According to PBEsol, Va<sub>N</sub><sup>0</sup> (site 2 of 6) in trigonal In<sub>2</sub>AlN<sub>3</sub> [P3m1, trigonal] (36-atom supercell) (remark: doubtful) has a net spin magnetic moment per cell of 0.114 Bohr magnetons and a maximum site-projected spin moment of 0.009 Bohr magnetons.

According to AM05, Va<sub>I</sub><sup>0</sup> in orthorhombic Li<sub>3</sub>ClI<sub>2</sub> [Imm2, orthorhombic] (30-atom supercell) has a net spin magnetic moment per cell of 1 Bohr magnetons and a maximum site-projected spin moment of 0.028 Bohr magnetons.